First-principles data

| Formula | System | Theory | ¹¹⁵In nuclear quadrupole coupling constant [MHz] | Voronoi atomic spin population ρ [electrons] |
|---|---|---|---|---|
| c-In2O3 | fluorine–molybdenum complex (F_i–Mo_In), charge +1, spin 1/2, on the In site with 6 O at a mean 2.19 Å, about C1 symmetry, nucleus: In with 6 O at 2.11 to 2.27 Å, 3.39 Å from the atom with the most spin | PBEsol on HSE06 geometries | 118 | 0.006 |